First-principles data

## atomic H adsorbed on Ru(10-15) precovered with 5.9 CO per nm², 1.69 nm² cell
rev-vdW-DF2 results
net Bader charge on the adsorbate: -0.23 e
work function change on adsorption: -0.11 eV
highest harmonic wavenumber of the adsorbate: 1124 cm-1

## CH3OH adsorbed on Mo(321) precovered with 2.7 CH2CHCH2 per nm², 1.11 nm² cell
rev-vdW-DF2 results
net Bader charge on the adsorbate: -0.06 e
work function change on adsorption: -0.41 eV
highest harmonic wavenumber of the adsorbate: 3064 cm-1

## Ni(EtCp)2 adsorbed on Ni/Si-terminated NiSi(111) precovered with 1.3 (EtCp) per nm², periodic surface cell of 1.54 square nanometres
rev-vdW-DF2 results
net Bader charge on the adsorbate: -1.05 e
work function change on adsorption: 0.05 eV
highest harmonic wavenumber of the adsorbate: 3148 cm-1

## CHOH* on CH₂CHCH₂-precovered Rh(211), 2.8 CH₂CHCH₂ nm⁻², periodic surface cell of 1.07 square nanometres
rev-vdW-DF2 results
net Bader charge on the adsorbate: -0.15 e
work function change on adsorption: 0.06 eV
highest harmonic wavenumber of the adsorbate: 3166 cm-1

## TaBr₅ on the CH₃-modified TaSi₂(101̄2) slab (silicon termination, initial CH₃ surface density 6.5 per nm²), periodic surface cell of 1.53 square nanometres
rev-vdW-DF2 results
remark: the surface itself rearranges
net Bader charge on the adsorbate: -0.37 e
work function change on adsorption: 0.70 eV
highest harmonic wavenumber of the adsorbate: 269 cm-1

## CCH2CH2CCCHCHC adsorbed on Ir(111) precovered with 3.9 N per nm², 1.03 nm² cell
rev-vdW-DF2 results
net Bader charge on the adsorbate: -0.61 e
work function change on adsorption: -1.29 eV
highest harmonic wavenumber of the adsorbate: 3095 cm-1

## Si₂Cl₆ coadsorbed with a pre-existing acetylacetonate adlayer (2.6 acac per nm²) on a Co/Si-terminated CoSi(100) slab, 1.56 nm² cell, acac: acetylacetonate
rev-vdW-DF2 results
net Bader charge on the adsorbate: 0.00 e
work function change on adsorption: 0.15 eV
highest harmonic wavenumber of the adsorbate: 596 cm-1

## MoF₅/Mo₃Si(110) (Si-terminated, Si precoverage 8.9 nm⁻²), periodic surface cell of 1.35 square nanometres
rev-vdW-DF2 results
net Bader charge on the adsorbate: -1.91 e
work function change on adsorption: 0.57 eV
highest harmonic wavenumber of the adsorbate: 631 cm-1

## HCl on the SiCl-modified NbSi₂(101̄2) slab (silicon termination, initial SiCl surface density 3.9 per nm²), periodic surface cell of 1.53 square nanometres
rev-vdW-DF2 results
net Bader charge on the adsorbate: -0.02 e
work function change on adsorption: -0.01 eV
highest harmonic wavenumber of the adsorbate: 2704 cm-1

## pyridine adsorbed on chlorinated α-Al2O3(0001), with 5.1 terminal Cl and 5.1 bridging OH per nm², associative (non-dissociative) adsorption at 0.73 nm⁻²
r2SCAN+rVV10 results
remark: at best metastable, as a reacted form is lower in r2SCAN+rVV10
net Bader charge on the adsorbate: 0.02 e
vacuum level shift on adsorption: -1.31 eV

## AlH(Me-amd) adsorbed on Al/Cu-terminated η2-CuAl(001) (axes b < c < a), Me-amd: N,N'-dimethylacetamidinate
rev-vdW-DF2 results
net Bader charge on the adsorbate: -1.01 e
work function change on adsorption (one adsorbate per 1.23 nm²): -0.29 eV
highest harmonic wavenumber of the adsorbate: 3008 cm-1

## DEZ on clean GaP(110), associative (non-dissociative) adsorption at 0.80 nm⁻²
r2SCAN+rVV10 results
remark: at best metastable, as a reacted form is lower in r2SCAN+rVV10
net Bader charge on the adsorbate: 0.01 e
vacuum level shift on adsorption: -0.52 eV